Task: estimate the DFT (PBEsol) result for Hf3CN2 (I4/mmm).
Answer: E_form -1.7 eV per atom

Q: What does DFT (PBEsol) give for In5GaP6 (P31m)?
A: The E_form is -0.2 eV per atom.

Q: What does DFT (PBEsol) give for orthorhombic ZnMg3S4 (#65)?
A: The E_form is -1.3 eV per atom.

Task: estimate the DFT (PBE) result for orthorhombic Sn9Mn2Dy3 (#71).
Answer: E_form -0.2 eV per atom